DFT results

| compound | functional | remark | rate per path of hopping in the easiest direction (25 °C) [s⁻¹] | rate per path of hopping in the easiest direction (100 °C) [s⁻¹] | rate per path of hopping in the easiest direction (250 °C) [s⁻¹] | rate per path of hopping in the easiest direction (400 °C) [s⁻¹] |
|---|---|---|---|---|---|---|
| lone Cu adatom on an Sn-doped Cu(111) surface (1/4 of top-layer sites substituted) | transition-state theory on r2SCAN+rVV10 | not checked against measurements; the added element's arrangement is assumed | 370000 | 8.9e+06 | 3.3e+08 | 2.5e+09 |